| formula | system | theory | remark | result |
|---|---|---|---|---|
| AlH<sub>2</sub>Cl adsorbed on the Al/Ir termination of IrAl(110) | - | rev-vdW-DF2 | this method missed its lab check; a bond is so stretched that an adsorbate may be little more than its pieces | chemisorption or physisorption energy (negative if bound) -3.61 eV; energy of formation from Al(s), HCl(g) and H<sub>2</sub>(g) -3.79 eV |
| Ru-doped Σ5 (210)[001] symmetric tilt grain boundary of bcc Mo | solute replacing Mo at 0.3 Å from the GB plane, coverage of 1 atom per 0.89 nm² | DFT-r2SCAN | this method missed its lab check | segregation energy relative to a substitutional site in bulk Mo (negative = favorable segregation) -0.97 eV |